First-principles data

formula, system, method, remark, result
inward diffusion of N at the Si-terminated ZrSi2(021) surface, "axes c < a < b, the most weakly bound atom of an adsorbed layer of 9.8 N atoms/nm² (6 per cell), with the others left on the surface, from its most stable site on the surface to that up to 2.58 Å deep", r2SCAN+rVV10 + harmonic transition-state theory on rescaled rev-vdW-DF2 geometries and vibrations, "not checked against measurements; the layer reconstructs the surface, and other reconstructions may be lower", log10 of the rate coefficient in 1/s at 200 °C 7.0; log10 of the rate coefficient in 1/s at 300 °C 8.1; log10 of the rate coefficient in 1/s at 400 °C 8.8
hydrogenated a-SiC containing 42 atom % H (Si₄₀C₄₄H₆₀ supercell), "reaction Si-C + HBr → Si-Br + H-C of one molecule with one Si-C bond, at one 1.89 Å Si–C bond chosen for a low-energy product, with the attacked Si bonded to 4 C and the leaving C bonded to 1 H and 3 Si at 84°, 113° and 116° to the bond", transition-state theory on r2SCAN+rVV10, not checked against measurements; the glass is a bond-switching model; may be several orders of magnitude too high; no tunnelling or back reaction, "base-10 logarithm of the unimolecular rate constant in s⁻¹ for reaction of the pre-reactive complex at 25 °C -8.4; log10 of the reaction rate per bond in s⁻¹ at 25 °C, in equilibrium with the gas at 1 bar -21.3"
inward diffusion of N at the Si-terminated C49-TiSi₂(021) surface, "axes a < c < b, the most weakly bound atom of an adsorbed layer of 4.9 N atoms/nm² (4 per cell), with the others left on the surface, from its most stable site on the surface to that up to 2.37 Å deep", BEEF-vdW + harmonic transition-state theory on rescaled rev-vdW-DF2 geometries and vibrations, not checked against measurements; the real surface would probably be partly covered by its own adatoms, log10 of the rate coefficient in 1/s at 200 °C -2.6; log10 of the rate coefficient in 1/s at 300 °C 0.1; log10 of the rate coefficient in 1/s at 400 °C 2.0
O diffusion into the Si/Ti-terminated TiSi(210) surface, "axes b < c < a, 1.0 O atoms/nm², from its most stable site up to 2.15 Å deep to that 2.15 to 4.3 Å deep", rev-vdW-DF2 + harmonic transition-state theory, not checked against measurements; a host atom moved far off its site, log10 of the rate coefficient in 1/s at 200 °C -0.3; log10 of the rate coefficient in 1/s at 300 °C 2.0; log10 of the rate coefficient in 1/s at 400 °C 3.6
inward diffusion of N at the Ti(0001) surface, "1.9 N atoms/nm², from its most stable site up to 2.15 Å deep to that 2.15 to 4.3 Å deep", BEEF-vdW + harmonic transition-state theory on rescaled rev-vdW-DF2 geometries and vibrations, "the same calculation in rev-vdW-DF2 missed its lab check; magnetic, but relaxed without spin", log10 of the rate coefficient in 1/s at 200 °C -4.0; log10 of the rate coefficient in 1/s at 300 °C -1.0; log10 of the rate coefficient in 1/s at 400 °C 1.1
outward diffusion of H at the stepped Rh(211) surface, "1.4 H atoms/nm², from its most stable site 2.15 to 4.3 Å deep to that up to 2.15 Å deep, no tunneling", r2SCAN+rVV10 + harmonic transition-state theory on rescaled rev-vdW-DF2 geometries and vibrations, the same calculation in rev-vdW-DF2 missed its lab check; the slab may have a lower magnetic state, log10 of the rate coefficient in 1/s at 200 °C 7.3; log10 of the rate coefficient in 1/s at 300 °C 8.3; log10 of the rate coefficient in 1/s at 400 °C 8.9
amorphous ZnSnO3, "reaction Zn-O + H2O → Zn-OH + H-O of one molecule with one Zn-O bond, at one 2.01 Å bond picked for a low transition state, with the attacked Zn bonded to 4 O, and the leaving O to 2 Sn and 1 Zn at angles of 98° and 132° to the bond", transition-state theory on r2SCAN+rVV10, not checked against measurements; a learned potential made the glass; other bonds change too; may be several orders of magnitude too high; the search is unsure in glasses with a metal; no tunnelling or back reaction, base-10 logarithm of the unimolecular rate constant in s⁻¹ for reaction of the pre-reactive complex at 25 °C 5.0
La₂Si₂O₇ in non-crystalline form, "reaction La-O + NH3 → La-NH2 + H-O of one molecule with one La-O bond, one bond selected for low TS and product energies, r = 2.16 Å, CN(attacked La) = 6 O, CN(leaving O) = 3 La, angles to the bond at the leaving atom 127° and 138°", transition-state theory on r2SCAN+rVV10, "not checked against measurements; a learned potential made the glass; may be several orders of magnitude too high; the search is unsure in glasses with a metal; rough, as the saddle's unstable mode wasn't resolved; the attacked bond doesn't fully break; no tunnelling or back reaction", "base-10 logarithm of the unimolecular rate constant in s⁻¹ for reaction of the pre-reactive complex at 25 °C -3.2; log10 of the reaction rate per bond in s⁻¹ at 25 °C, in equilibrium with the gas at 1 bar -3.2"